Simulation summary

Compound & Symmetry & Theory & Energy of formation [eV/atom] \\
\hline
monoclinic PbTeO$_{3}$ & C2/c & r2SCAN meta-GGA & -1.21 \\
KNaSe3 & Cmc21 & r2SCAN+rVV10 & -0.86 \\
La5PdBi2 & Pnma & r2SCAN+rVV10 & -0.89 \\
cubic CuSnBi & F-43m & r2SCAN meta-GGA & 0.16 \\
trigonal CoNi & P-3m1 & r2SCAN meta-GGA & 0.00 \\
triclinic TiICl$_{2}$ & P-1 & r2SCAN+U+rVV10 & -1.57 \\
cubic FeCo$_{7}$ & Im-3m & r2SCAN meta-GGA & -0.05 \\
orthorhombic Y$_{4}$RuGe$_{8}$ & Pmm2 & r2SCAN meta-GGA & -0.63 \\